Computed values

compound, space group, method, remark, result
Co2CuGe3 (cobalt copper germanide), No. 62, DFT (r2SCAN), the magnetic order is undecided, max. atomic moment 0.23 μ_B; saturation magnetic polarisation Js 0.06 T; Fermi-level spin polarization magnitude 0.00 %; energy gain of the FM state over the most stable alternative spin configuration 1 meV per magnetic atom
CuMn2O4 (copper manganese oxide), No. 74, r²SCAN+U, -, max. atomic moment 3.46 μ_B; Fermi-level spin polarization magnitude 100 %; energy gain of the FM state over the most stable alternative spin configuration 8 meV per magnetic atom
CaCoCrWSe6, No. 2, DFT (r2SCAN), the magnetic order is undecided, max. atomic moment 3.00 μ_B; saturation magnetic polarisation Js 0.11 T; Fermi-level spin polarization magnitude 29 %; energy gain of the FM state over the most stable alternative spin configuration -9 meV per magnetic atom
HfTc3O8 (hafnium technetium oxide), No. 8, DFT (r2SCAN), -, max. atomic moment 1.31 μ_B; saturation magnetic polarisation Js 0.00 T; energy gain of the FM state over the most stable alternative spin configuration -174.2 meV per magnetic atom
MnFe6In3GaTiO18, No. 143, r²SCAN+U, the magnetic order is undecided, max. atomic moment 4.04 μ_B; saturation magnetic polarisation Js 0.18 T; energy gain of the FM state over the most stable alternative spin configuration -166 meV per magnetic atom
MoMn3As3 (molybdenum manganese arsenide), No. 12, r²SCAN+rVV10, -, max. atomic moment 3.96 μ_B; saturation magnetic polarisation Js 0.00 T; Fermi-level spin polarization magnitude 0.00 %; energy gain of the FM state over the most stable alternative spin configuration -145 meV per magnetic atom
α-Cu2As2O7, -, r²SCAN+U, -, max. atomic moment 0.75 μ_B; saturation magnetic polarisation Js 0.00 T; energy gain of the FM state over the most stable alternative spin configuration -16 meV per magnetic atom
Sc3Ge (scandium germanide), No. 194, DFT (r2SCAN), -, max. atomic moment 0.55 μ_B; saturation magnetic polarisation Js 0.33 T; Fermi-level spin polarization magnitude 34 %; energy gain of the FM state over the most stable alternative spin configuration 22 meV per magnetic atom
Cr2IrSe5 (chromium iridium selenide), No. 6, r²SCAN+rVV10, the magnetic order is undecided, max. atomic moment 3.02 μ_B; saturation magnetic polarisation Js 0.00 T; Fermi-level spin polarization magnitude 0.00 %; energy gain of the FM state over the most stable alternative spin configuration -2 meV per magnetic atom
La2CoTiAsN3, P4/nmm, DFT (r2SCAN), the magnetic order is undecided, max. atomic moment 0.63 μ_B; saturation magnetic polarisation Js 0.05 T; Fermi-level spin polarization magnitude 35 %; energy gain of the FM state over the most stable alternative spin configuration 0.0 meV per magnetic atom
W5O12 (tungsten oxide), No. 198, hybrid DFT (HSE06), -, max. atomic moment 1.19 μ_B; saturation magnetic polarisation Js 0.00 T; energy gain of the FM state over the most stable alternative spin configuration -82 meV per magnetic atom
Co5Al intermetallic, No. 189, DFT (r2SCAN), -, max. atomic moment 1.85 μ_B; saturation magnetic polarisation Js 1.48 T; Fermi-level spin polarization magnitude 47 %; energy gain of the FM state over the most stable alternative spin configuration 103 meV per magnetic atom
CuMgCrTe3 (copper magnesium chromium telluride), No. 11, r²SCAN+rVV10, the magnetic order is undecided, max. atomic moment 3.26 μ_B; saturation magnetic polarisation Js 0.24 T; Fermi-level spin polarization magnitude 80 %; energy gain of the FM state over the most stable alternative spin configuration 0.0 meV per magnetic atom
Mg3Fe2Ga4Te12 (magnesium iron gallium telluride), No. 121, r²SCAN+rVV10, -, max. atomic moment 3.43 μ_B; saturation magnetic polarisation Js 0.00 T; energy gain of the FM state over the most stable alternative spin configuration -392 meV per magnetic atom
Y2Cr2S5 (yttrium chromium sulfide), No. 11, r²SCAN+rVV10, -, max. atomic moment 3.36 μ_B; saturation magnetic polarisation Js 0.00 T; energy gain of the FM state over the most stable alternative spin configuration -28 meV per magnetic atom
Sc3MgSi, Cmcm, DFT (r2SCAN), -, max. atomic moment 0.46 μ_B; saturation magnetic polarisation Js 0.18 T; Fermi-level spin polarization magnitude 5 %; energy gain of the FM state over the most stable alternative spin configuration 5 meV per magnetic atom